Computed values

formula, symmetry, case, lab value, functional, remark, result
La6Mn2InGaS14, P3, spins alternating (0001) planes, -, HSE06 hybrid DFT, -, calculated Eg^dir 3.170 eV; highest spin magnetic moment among all atomic sites 4.483 μ_B; energy referenced to the solution from a ferromagnetic initial guess -63.08 meV per Mn atom
NaLa2TaO6, P21/c, "+2.4% biaxial strain in the (100) plane, other dimensions held", -, PET-OMat-S (machine-learned potential), -, energy relative to the unstrained structure 11.32 meV/atom; mean in-plane stress σ∥ (positive = tensile) 4.927 GPa
GeS, P4/nmm, -, GeS (amorphous): density 3.31 g/cm³ (freshly precipitated powder), r²SCAN+rVV10, -, unit cell dimension a 3.835 Å; unit cell dimension c 5.608 Å; mass per unit volume 4.216 g/cm3; average nearest-neighbor distance ⟨dNN⟩ 2.404 Å
Bi2Sb4SeTe8, "P3m1, #156", -, -, PET-OMat-S+D3(BJ) (machine-learned potential), -, compression modulus 33 GPa
NbIrCoAl, "P42/mmc, #131", -, -, DFT-LDA, -, density of states N(E) averaged over approximately EF ± 0.2 eV 0.835 states/eV per atom; spin polarization near EF 0.29 %; highest spin magnetic moment among all atomic sites 1.191 μ_B
In4GaP4Bi, "R3m, #160", biaxially strained by -2% in the (0001) plane, -, SCAN+rVV10, -, density of states N(E) averaged over approximately EF ± 0.2 eV 0.151 states/eV per atom
Mg2ScCd, "I4/mmm, #139", -, -, PET-OMat-S (machine-learned potential), without LO-TO splitting, highest Γ-point phonon frequency 239 1/cm
C6H18Cr2N12, R-3, -, -, HSE06 hybrid DFT, -, net magnetic moment μ 0.2 μB/atom
HfNb2WO10, P4, at 10 GPa, -, HSE06 hybrid DFT, -, volume per atom 12 Å³/atom
RbYIn2Br6, "R3, #146", biaxially strained by -1.6% in the (10-10) plane, -, revPBE0, -, calculated Eg^dir 5.010 eV
NiGeO3, "R32, #155", -, -, r²SCAN+rVV10, -, volume per atom 9 Å³/atom
Sn4SO7, "R3, #146", -, -, r2SCAN meta-GGA, -, lowest photon energy hν with α ≥ 10 μm⁻¹ 3.309 eV; reflectance (589 nm) 17.98 %; 589 nm refractive index 2.449; extinction coefficient κ (λ = 589 nm) 0.220; 193 nm refractive index 2.102; extinction coefficient κ (λ = 193 nm) 0.905